Computed values

According to PBEsol, LuInO3 in Imma has a lowest optical phonon at the zone centre (negative if imaginary) of -129.6 cm⁻¹.

At the PBEsol level, Mg2CaBN3 in #194 shows a volume of 14 Å³ per atom.

According to PBEsol, Ga5AlN2As4 in #156 has an elastic constant C44 of 38.37 GPa, a Poisson's ratio (Hill average) of 0.310, a Vickers hardness (empirical estimate) of 5.430 GPa, a longitudinal speed of sound in a polycrystal of 5.016 km/s, a transverse speed of sound in a polycrystal of 2.631 km/s and an elastic Debye temperature of 329.9 K.

At the SevenNet-0 (machine-learned potential) level, ordered BaGa0.5Al3.5 in #115 (remark: without LO-TO splitting) shows a highest zone-center phonon frequency of 265 cm⁻¹.

According to MACE-MPA-0 (machine-learned potential), CoAuSn2 in #164 has a formation energy of -0.1 eV per atom.

At the rVV10 level, Rh3P3ICl5 in #157 shows a formation energy of -0.8 eV per atom.

At the HSE12 level, SrAuCuGe2 in #119 (+0.75% (001) biaxial strain) shows a lowest optical phonon at the zone centre (negative if imaginary) of 40.50 cm⁻¹.

At the HSE06 level, ordered Zr0.5Ti0.5Fe in #123 shows a density of states within about 0.2 eV of the Fermi level of 0.160 states/eV per atom.